Simulation summary

With r2SCAN, we obtain for an O atom (bonded to 2 In, 1 Ga and 1 Zn; 3.32 Å from the defect) at an O vacancy holding two H (charge +2; as one H on metal and a hydroxyl; the missing O was bonded to 3 In and 1 Zn; nearest metals In at 2.1 Å, In at 2.1 Å, In at 2.6 Å, Zn at 2.7 Å and In at 3.6 Å) in amorphous phase of In-Ga-Zn-O with 5:1:3 cation stoichiometry (remark: such values missed their lab check; a learned potential made the glass; includes a lasting rearrangement of the glass) a ¹⁷O quadrupole coupling constant (C_Q) of 1.38 MHz and an electric-field-gradient (EFG) asymmetry η of 0.42.

Calculations on a Ga atom (bonded to 4 O and 1 H; to 4 O without the defect; 1.80 Å from the defect) at interstitial H (charge -1; as H on metal; nearest metals Zn at 1.8 Å, Ga at 1.8 Å, In at 2.1 Å, In at 2.7 Å and Zn at 3.1 Å) in amorphous InGaZnO4 with HSE06 on r2SCAN geometries (remark: such values missed their lab check; a learned potential made the glass; usually not the lowest form at this charge; the sign means little, as η is near 1) yield a ⁷¹Ga quadrupole coupling C_Q (eQV_zz/h) of 14.7 MHz.

Calculations on Si at the (21-31) twin boundary in hcp Ru (one solute atom per 0.93 nm²) with r2SCAN (remark: only its sign was checked against measurements; the host has moments that may be an artifact) yield a change in ideal work of separation per segregant atom, Rice-Wang thermodynamic model, segregant remaining at its as-fractured site (negative if embrittling) of -0.14 eV and an areal change in separation energy caused by the solute, with no solute rearrangement to other sites on the fracture surface of -0.02 J/m^2.

Calculations on gaseous CuCp(PH3) (name: (cyclopentadienyl)(phosphine)copper) with ωB97M-V//ωB97X-D3(BJ) (remark: not checked against measurements) yield a vertical ionization potential of 7.40 eV and an adiabatic ionization energy of 7.18 eV.

With transition-state theory on r2SCAN+rVV10, we obtain for the reaction CoCp2 → C10H9Co* + H* (by C-H scission; CoCp2 = bis(cyclopentadienyl)cobalt) at a full inhibitor layer of acetylacetone (enol) (bound by Hacac → C5H7O2* + ½ H2; 2.7 per nm²), less one molecule per cell, on bare Co(0001) slab (1.47 nm² periodic slab, gas held at 10 Pa) (remark: not checked against measurements; its electronic state is in doubt; with estimated vibrations) an Arrhenius E_a of the reaction from the adsorbed state at 250 °C of 0.56 eV, a log₁₀ of the Arrhenius prefactor for the surface reaction starting from the adsorbed state, in s⁻¹, at 250 °C of 13.1, a log10 of the first-order rate constant for reaction of the adsorbed species, in s⁻¹, at 250 °C of 7.7, a decadic logarithm of the reverse reaction rate constant, k in s⁻¹, at 250 °C of 3.9 and a log10 of the reactive uptake coefficient at 250 °C of -0.7.

Calculations on gaseous HfMeCl (name: chloro(methyl)hafnium) with ωB97X-D3(BJ) yield a ZPE of 0.924 eV, a lowest harmonic vibrational wavenumber of 74 cm-1 and a max. harmonic vib. freq. of 3159 cm-1.

Calculations on N₂ as a molecular interstitial in an amorphous oxide with cation composition Ga:Zn = 1:5 (site: beside a void, form at q = 0: N₂ molecule, metal bonds: none on either N, E_C − E_F = 0 eV, reference: N₂(g)) with DD-PBE0 (remark: a learned potential made the glass; not checked against measurements; without dispersion; one site in one model) yield a defect formation energy, q = 0 of 0.82 eV.

Calculations on a pair of neutral Na and V atoms in vacuum (lowest state found, E(AB) − E(A) − E(B)) with scalar-relativistic PBE0 (remark: not checked against measurements) yield an interatomic potential at 0.45 Å of 764.4 eV, an interatomic potential at 0.5 Å of 552.6 eV, an interatomic potential at 0.6 Å of 309.8 eV, an interatomic potential at 0.7 Å of 190.4 eV, an interatomic potential at 0.8 Å of 126.0 eV and an interatomic potential at 0.9 Å of 86.24 eV.

With rev-vdW-DF2//r2SCAN+rVV10, we obtain for the reaction SiMe3(NMe2) → SiC4H12N* + CH3* (SiMe3(NMe2) = (dimethylamino)trimethylsilane) on bare Mo(110) (1.12 nm² cell) (remark: r2SCAN+rVV10 missed its lab check on barriers) a surface reaction barrier starting from the adsorbed state of 0.50 eV and an apparent activation energy relative to the separated reactants of -0.60 eV.

With harmonic transition-state theory on r2SCAN+rVV10//rev-vdW-DF2, we obtain for Co(CH₃C(O)CHC(CH₂)O)* → Co* + CH₃C(O)CHC(CH₂)O* over the Al/Co-terminated CoAl (110) surface (remark: the same calculation in rev-vdW-DF2 missed its lab check on barriers; the energy of spin polarization is rev-vdW-DF2's; the saddle has no imaginary mode on a rigid slab; the program warned about an electronic state; may be too high, as its change with spin is borrowed; the slab's lower magnetic state isn't used) a log10 k_fwd (s⁻¹) at 200 °C of 6.6, a log10 k_fwd (s⁻¹) at 300 °C of 7.5 and a log10 k_fwd (s⁻¹) at 400 °C of 8.2.

With r2SCAN, we obtain for interstitial C at the Σ7 (321)[-111] symmetric tilt grain boundary in CsCl-type NiAl (one solute atom per 0.92 nm²) (remark: not checked against measurements) an E_seg at the most stable site, relative to a bulk NiAl interstitial site (negative = bound) of -1.83 eV.

With HSE06 (partly with r2SCAN force constants) + T-matrix and Boltzmann transport, we obtain for La on C's site in 4H-SiC (P63mc) (4H polytype, hexagonal (h) C site, charge -1, La relaxed off the site, no free-carrier scattering, 1e20 defects/cm³, averaged over directions) (remark: the same calculation in r2SCAN missed its lab check on dopants that give free carriers; the defect's scattering is probably a little low; from a small supercell, whose images affect the defect strongly) a relative reduction in κ_ph (300 K) of 75 % and a 300 K thermal resistivity rise due to defects of 6.4 m K/kW.

With ωB97M-V//r2SCAN+rVV10, we obtain for NF3 adsorbed on a free monolayer of h-BN (coverage 0.74 per nm², intact) (remark: not checked against measurements) an adsorption energy E_ads (negative = exothermic) of -0.19 eV.

Calculations on butyl(dimethylamino)dimethylsilane adsorbed on a-Si₃N₄ with 4.3 NH₂/nm² and 4.3 NH/nm² (surface cell area 2.33 nm²) with transition-state theory on ωB97M-V//r2SCAN+rVV10 (remark: not checked against measurements; one patch of a glass that a learned potential made; the slab has a lower form) yield an Arrhenius activation energy for molecular desorption (250 °C) of 0.85 eV, a base-10 logarithm of the rate constant for desorption of the intact molecule in s⁻¹ at 150 °C of 9.0, a base-10 logarithm of the rate constant for desorption of the intact molecule in s⁻¹ at 250 °C of 11.0 and a base-10 logarithm of the rate constant for desorption of the intact molecule in s⁻¹ at 350 °C of 12.3.

With optB88-vdW//rev-vdW-DF2, we obtain for the reaction Cu(dmap)2* → Cu(CH3N(CH3)CH2C(CH3)O)(dmap)* + H* on Al-terminated θ-CuAl2(001) precovered with 5.5 CH3 per nm² (1.83 nm² cell, dmap: 1-dimethylamino-2-propoxide) (remark: the same calculation in rev-vdW-DF2 missed its lab check on clean surfaces' barriers; the surface itself rearranges; the layer rearranges into a higher form than its reference, and a lower one may exist; it binds differently on the clean surface) a ΔE_a,app (covered − clean), with gas-phase reference states of 1.54 eV.

With r2SCAN on PBEsol geometries, we obtain for Ru on Ir's site at the 1/2⟨110⟩ 60° dislocation in Ir (Fm-3m) (Burgers vector 1/2⟨110⟩, line along ⟨110⟩, glide plane (111), one defect per 8.1 Å of line) (remark: this method missed its lab check in other metals) a defect–dislocation binding energy, positive for attraction of 0.08 eV.